DFT (PBE) gives the neutral Co self-interstitial in CoNi₃Si₈ (space group Pm3̄m) (simulation box of 24 atoms) a largest atomic shift in the host crystal of 2.708 Å.
DFT (r2SCAN) predicts that a neutral Li interstitial in Si3C2Ge (space group P21) (24-atom cell) has a largest atomic shift in the host crystal of 0.107 Å.
DFT (r2SCAN) gives a neutral interstitial N atom in B2 nickel monoaluminide (space group Pm3̄m) (simulation box of 32 atoms) a largest atomic shift in the host crystal of 0.402 Å.
DFT (PBEsol) gives the neutral Zr self-interstitial in ordered Zr₀.₅Ti₀.₅Si (space group Pmn2₁) (simulation box of 32 atoms) a largest atomic shift in the host crystal of 3.347 Å.
rev-vdW-DF2 predicts that the neutral Mo self-interstitial in ordered W₀.₇₅Mo₀.₂₅S₀.₂₅Se₁.₇₅ (space group P3m1) (simulation box of 36 atoms) has a largest atomic shift in the host crystal of 1.532 Å.
DFT (PBE) predicts that a neutral O interstitial in NiSb2O4 (space group P42/mbc) (28-atom cell) (remark: not the ground state) has a largest atomic shift in the host crystal of 0.214 Å.
DFT (PBEsol) predicts that the neutral O self-interstitial in InAlO₃ (space group R32) (simulation box of 40 atoms) has a largest atomic shift in the host crystal of 0.722 Å.
DFT (r2SCAN) gives a neutral interstitial H atom in NbTi₃O₈ (space group Cmmm) (simulation box of 24 atoms) a largest atomic shift in the host crystal of 0.233 Å.
DFT (PBE) gives a neutral interstitial H atom in Ti₂CSn MAX phase (simulation box of 32 atoms) a largest atomic shift in the host crystal of 0.135 Å.
DFT (PBEsol) gives a neutral interstitial H atom in In₂AlAsSb₂ (space group P3m1) (biaxially strained by +2% in the (0001) plane (ordered-cell indices), supercell of 24 atoms) a largest atomic shift in the host crystal of 0.609 Å.
DFT (PBE) gives a neutral missing Sb atom in Na₄RuPtSb₄ (space group P1̄) (simulation box of 30 atoms) a largest atomic shift in the host crystal of 0.599 Å.
DFT (PBE) predicts that the neutral Si self-interstitial in B27 titanium monosilicide (simulation box of 32 atoms) has a largest atomic shift in the host crystal of 0.310 Å.
DFT (PBEsol) predicts that a neutral Se interstitial in MgZn5Se3Te3 (space group P3m1) (36-atom cell) has a largest atomic shift in the host crystal of 1.307 Å.
DFT (LDA) gives a neutral interstitial B atom in ordered Sn₀.₅Ge₀.₅ (space group P3̄m1) (simulation box of 36 atoms) a largest atomic shift in the host crystal of 0.634 Å.
DFT (PBEsol) predicts that the neutral Si self-interstitial in ordered Mg₂Ge₀.₅Si₀.₅O₄ (space group P3m1) (simulation box of 28 atoms) has a largest atomic shift in the host crystal of 0.471 Å.
DFT (PBE) predicts that a neutral interstitial H atom in strontium dicarbide-I (simulation box of 24 atoms) has a largest atomic shift in the host crystal of 0.268 Å.